Simulation summary

Calculations on yttrium sesquicarbide (space group I4̄3d) (+1.6% axial strain in the [001] direction) with TM yield a mean density of states in a window of roughly ±0.4 eV centred on E_F of 0.348 states/eV per atom.

Calculations on Ti₄NiAl₅ (space group P4/mmm) with PET-OMat-S (machine-learned potential) yield an average volume per atom of 15.4 A^3/atom.